formula; space group; system; expt.; method; remark; result
GaIn3As4; P-3m1; +4.5% shear strain between [1-100] and [0001]; -; v2-sregTM; doubtful; density of electronic states g(E) within roughly 0.2 eV on either side of the Fermi level 0.394 states/eV per atom
delta-AuSn; -; +2.4% biaxial strain in the (0001) plane; -; r2SCAN+D3(BJ); -; "density of electronic states g(E) within roughly 0.2 eV on either side of the Fermi level 0.318 states/eV per atom; mean Fermi velocity ⟨vF⟩ 12.00 10⁵ m/s; half-trace of the in-plane stress tensor (compression negative) 3.825 GPa"
hcp iron; -; -; "Fe (Im-3m): shear modulus = 81.6 GPa (293 K, soft); Fe (α, Im-3m): Young's modulus = 200 GPa"; DFT (LDA); -; "density of electronic states g(E) within roughly 0.2 eV on either side of the Fermi level 1.146 states/eV per atom; mean Fermi velocity ⟨vF⟩ 3.809 10⁵ m/s; G_VRH 212.3 GPa; Hill Young's modulus EH 530.0 GPa; elastic stiffness coefficient c11 634.1 GPa; elastic stiffness coefficient c12 214.5 GPa"
YRh2NiB; P4/mmm; +2% uniaxial strain along [100], other dimensions held; -; DFT (LDA); -; density of electronic states g(E) within roughly 0.2 eV on either side of the Fermi level 0.070 states/eV per atom